DFT results

* hydroxylated wurtzite ZnO(0001), with 5.6 bridging OH per nm², surface O atom (bonded to H and Zn; accepting an H bond from O; 0.6 Å above the adsorbate-free surface's top heavy atom) beside intact adsorbed acetic acid, coverage 0.92 per nm²: r2SCAN ΔSCF on r2SCAN+rVV10 geometries (remark: the slab has an unscreened polarization field; at best metastable, as a reacted form is lower; a bond of the surface opens) ΔBE_final(O 1s) vs. substrate peak 1.37 eV
* α-quartz SiO2 in P3_221, H-vacancy pair (H_i–V_Si), charge -3, atom: O with 1 Si at 1.54 Å, 1.7 Å from the defect: r2SCAN ΔSCF (remark: such values missed their lab check) screening contribution to the O 1s binding-energy shift with respect to the pristine crystal -0.58 eV